Formula  Symmetry  System  Method  Remark  Result
VN  Fm-3m  in shear on (110) along [1-10], other stresses relaxed  DFT (r2SCAN)  in r2SCAN the structure is unstable, or nearly so, even before it's strained; run without spin, though a magnetic state lies lower at the highest stress  strain energy (at 1.4% shear strain) 1.3 meV/atom; strain energy (at 3.5% shear strain) 7.8 meV/atom; strain energy (at 7% shear strain) 30.7 meV/atom; strain energy (at 10.5% shear strain) 66.4 meV/atom; strain energy (at 14% shear strain) 111.9 meV/atom; strain energy (at 17.5% shear strain) 163.5 meV/atom
Si(100)-(2×1), with one F on each dimer atom  -  etch step (*Si)2(*SiF)SiF + F(g) → (*Si)2SiF2 + *SiF• (F• breaking the Si-Si dimer bond), 1.18 nm² cell  r2SCAN+rVV10  not checked against measurements  reaction energy (from the separated reactants to the product) -4.07 eV
θ-TaN(0001), with a full layer of NH in the places of the next N  -  reaction N-H* + Hf(NMe2)4 → N-Hf(NMe2)3* + HNMe2 (first ligand exchange), 0.89 nm² cell  transition-state theory on r2SCAN+rVV10  this method missed its lab check on barriers; a higher saddle may lie on the way; crowded by its periodic images; its electronic state is in doubt  log10 of the rate constant of crossing the barrier in s⁻¹ (from the adsorbed state, 100 °C) 6.8; log10 of the rate constant of crossing the barrier in s⁻¹ (from the adsorbed state, 200 °C) 8.1; log10 of the rate constant of crossing the barrier in s⁻¹ (from the adsorbed state, 300 °C) 8.9; log10 of the rate constant of crossing the barrier in s⁻¹ (from the adsorbed state, 400 °C) 9.5
SiH4(ads) on Ru(10-15) with an initial acetylacetonate coverage of 1.8 per nm²  -  1.69 nm² cell, acac: acetylacetonate  optB88-vdW//rev-vdW-DF2  the same calculation in rev-vdW-DF2 missed its lab check on clean surfaces; an adsorbed state may be short-lived; it may split as it lands  adsorption energy (negative if bound) -2.79 eV
hydroxylated hexagonal La2O3(0001) with a surface OH concentration of 10.0 × 10¹⁴ cm⁻²  -  surface O atom (bonded to 3 La, and to Al of the adsorbate; 0.4 Å below the adsorbate-free surface's top heavy atom) beside the adsorbed product of the step O-H* + O-AlMe2* → (O)2AlMe* + CH4 (earlier: AlMe3 monomer binds at O-H and loses Me as CH4), 0.83 nm⁻² coverage  r2SCAN ΔSCF on r2SCAN+rVV10 geometries  its lab check passed, but had no case like this; one of several forms of this termination; the surface is metastable, as it has a lower form; the substrate's O line converged slowly; the product may have lower forms  initial-state part of the O 1s shift (relative to the substrate's own line) 0.03 eV
isolated Al adatom on Ag(110)  -  -  r2SCAN+rVV10  this method missed its lab check on barriers  hopping diffusion barrier in the easiest direction 0.211 eV; hopping diffusion barrier in the second easiest direction 0.957 eV; barrier for exchange with a surface atom 0.174 eV
cubic Y2O3  Ia-3  Ni on Y's site, on the Y site with 6 O neighbours at a mean 2.28 Å, net spin 1 μB at charge 0 and 2 μB at charge -1  DFT (r2SCAN)  this method missed its lab check  transition level above valence band (0/-1) 1.17 eV; transition level below conduction band (0/-1) 3.50 eV
glassy Ga2O3  -  Ga atom (bonded to 5 O; 3.78 Å from the defect) at interstitial H (charge -1; as a hydroxyl; nearest metals Ga at 2.4 Å, Ga at 2.5 Å, Ga at 2.7 Å, Ga at 2.7 Å and Ga at 2.8 Å)  DFT (r2SCAN)  such values missed their lab check; a learned potential made the glass; metals trap two of the electrons; the sign means little, as η is near 1  quadrupole coupling C_Q of ⁷¹Ga -21.8 MHz; field-gradient asymmetry η 0.99
zinc-blende-type AlN alloyed with Mg and Mo at cation fractions of 37.5% and 12.5%, respectively  -  fully relaxed Al24Mg18Mo6N48 supercell, one special quasi-random structure  r2SCAN+rVV10  -  effective coordination number of Al 3.7; mean bond length of Al 1.889 Å; effective coordination number of Mg 3.8; mean bond length of Mg 2.057 Å; effective coordination number of Mo 3.8; mean bond length of Mo 1.860 Å
AlN  -  Au substitutional on Al (Au_Al), charge 0, spin 1, about C1 symmetry, nucleus: N with 3 Al at 1.86 to 1.89 Å and 1 Au at 2.18 Å, 2.18 Å from the atom with the most spin  DD-PBE0 on HSE06 geometries  -  isotropic ¹⁴N hyperfine coupling a 11.2 MHz; axial ¹⁴N hyperfine coupling b (A∥ = a + 2b) 9.80 MHz; quadrupole coupling eQVzz/h of ¹⁴N 4.18 MHz; net spin on the atom (in its Voronoi cell) 0.406 electrons
Rh(CH2CHCH2)3 adsorbed on Rh(111) with an I precoverage of 3.8 nm⁻²  -  supercell area of 1.57 nm²  r2SCAN+rVV10//rev-vdW-DF2  the same calculation in rev-vdW-DF2 missed its lab check on clean surfaces; the slab's lower magnetic state isn't used  adsorption energy (negative if bound) -1.48 eV
non-crystalline Ga-Zn oxide of metal composition Ga:Zn = 2:1  -  O atom (bonded to 2 Ga and 1 Zn; 2.40 Å from the defect) at interstitial H (charge -1; as H on metal; nearest metals Ga at 1.6 Å, Ga at 2.5 Å, Zn at 2.6 Å, Ga at 2.9 Å and Ga at 3.1 Å)  LAK on r2SCAN geometries  such values missed their lab check; a learned potential made the glass; usually not the lowest form at this charge  quadrupole coupling C_Q of ¹⁷O 5.44 MHz